{"formula": "ZrTiN2", "sg": "R-3m", "case": "spin-orbit: if heavy", "xc": "r²SCAN with the coupling to phonons", "linear specific heat coefficient γel (r2SCAN, incl. any SOC correction) [mJ/(mol K²)]": 6.59}
{"formula": "MgMo2O4", "sg": "Fd-3m", "case": "double counting: following, bands: r2scan, kelvin: 600, wavelength: 633", "xc": "r²SCAN+DMFT at 600 K with no U on the anions, paramagnetic, from the conductivity under 0.5 eV", "remark": "as a metal, which may be false", "ħω_p (DMFT, σ(ω) integrated from 0 to 0.5 eV) [eV]": 3.47}
{"formula": "V2O5", "sg": "P4/n", "case": "temperature: 900, bands: hse06, carriers: electrons, doping: 19", "xc": "perturbation theory (r²SCAN)", "electronic contribution to the dielectric constant as entered in AMSET": 5.6}
{"formula": "nickel phosphorus triselenide", "sg": "C2/m", "xc": "r²SCAN+rVV10", "shear modulus [GPa]": 22, "Young modulus [GPa]": 55}
{"formula": "TlLa2VMo2O12", "sg": "P4/nbm", "xc": "r2SCAN", "shear modulus [GPa]": 32, "Young modulus [GPa]": 83}
{"formula": "ordered Hf0.3Ti0.7O2", "sg": "P2/c", "case": "gap: HSE06, wavelength: 589, thickness: 500", "xc": "r2SCAN", "calculated Kane energy EP of the lowest direct interband transition [eV]": 0.00}
{"formula": "Sr2Y3N3H4", "sg": "I4/mmm", "xc": "r2SCAN", "remark": "or more", "heaviest principal electron mass [m_0]": 50, "hole effective mass in the heaviest direction [m_0]": 50}
{"formula": "ordered Cd0.125Zn0.875Se", "sg": "F-43m", "xc": "derived from AMSET without the carriers' screening of phonons (r²SCAN's bands fitted to HSE06's, with spin-orbit coupling), and from the phonons' Boltzmann equation (r²SCAN)", "figure of merit zT at 900 K and optimal electron doping, with κl scaled from its 300 K value": 0.17}
{"formula": "ordered Ga0.5Al0.5Te0.5Se0.5", "sg": "P6_3mc", "xc": "r²SCAN+D4", "magnetization M [μB per atom]": 0.00}
{"formula": "ordered Ta0.5Nb0.5Ge0.5Si1.5", "sg": "P4mm", "xc": "PBEsol", "average volume per atom [Å^3/atom]": 14.8}
{"formula": "(001)-oriented TaNb2O6 surface", "sg": "P4_2/mnm", "xc": "r2SCAN", "electron work function [eV]": 3.17}
{"formula": "CaPb3TeS3", "sg": "Pm-3m", "xc": "r2SCAN", "formation energy [eV atom⁻¹]": -0.96}